Simulation summary

formula, space group, system, theory, result
ZrMo3S7Te, P3m1, -, r2SCAN+D3(BJ), density of states within about 0.4 eV of the Fermi level 0.171 states/eV per atom
B2 VRu, Pm-3m, "chromium-on-vanadium substitution, 25% Cr doping", DFT (LDA), density of states within about 0.4 eV of the Fermi level 1.393 states/eV per atom; spin polarisation near the Fermi level 21.04 %; net spin moment of the cell 2.956 μB; largest spin moment on one atom 2.047 μB
Ag2HgSnSe2Te2, Fmm2, "bismuth-on-mercury substitution, 1 out of 4", DFT (LDA), density of states within about 0.4 eV of the Fermi level 0.168 states/eV per atom
L12 Fe3Ga, -, "silver-on-gallium substitution, 1 out of 8", DFT (r2SCAN), density of states within about 0.4 eV of the Fermi level 0.547 states/eV per atom; spin polarisation near the Fermi level -51.62 %; net spin moment of the cell 59.79 μB; largest spin moment on one atom 2.685 μB
L10 VIr, P4/mmm, -, DFT (LDA), density of states within about 0.4 eV of the Fermi level 1.061 states/eV per atom
CaMg4Ir, Pmma, "neutral Ir-on-Mg antisite (site 1 of 3), 24-atom cell", hybrid DFT (HSE06), density of states within about 0.4 eV of the Fermi level 0.422 states/eV per atom
ScTiNi2, P4/mmm, -, SCAN, density of states within about 0.4 eV of the Fermi level 0.820 states/eV per atom
La6RhZn2, P-62m, "neutral rhodium self-interstitial, supercell of 27 atoms", r2SCAN+SOC, density of states within about 0.4 eV of the Fermi level 1.104 states/eV per atom
SrRh2SiGe, Cmme, -, r2SCAN+SOC, density of states within about 0.4 eV of the Fermi level 0.481 states/eV per atom
CaMg14Hf, P4/mmm, "neutral Mg vacancy (site 2 of 5), 32-atom cell", hybrid DFT (HSE06), density of states within about 0.4 eV of the Fermi level 0.487 states/eV per atom
Hf4InGaN2, P-6m2, -, DFT-PBEsol, density of states within about 0.4 eV of the Fermi level 0.328 states/eV per atom
Sn4As3S, Cmmm, "neutral As vacancy (site 2 of 2), 32-atom cell", AM05, density of states within about 0.4 eV of the Fermi level 0.400 states/eV per atom
BaRuIn3, R-3m, -, hybrid DFT (HSE06), density of states within about 0.4 eV of the Fermi level 0.469 states/eV per atom
Mg3La4Ag, P4/mmm, "neutral nitrogen interstitial, supercell of 32 atoms", DFT (r2SCAN), density of states within about 0.4 eV of the Fermi level 0.920 states/eV per atom
Nb2Cr3Si, P6_3/mmc, -, HISS, density of states within about 0.4 eV of the Fermi level 0.275 states/eV per atom
L12 Pt3Al, -, "silicon-on-platinum substitution, 16.7% Si doping", WC, density of states within about 0.4 eV of the Fermi level 0.410 states/eV per atom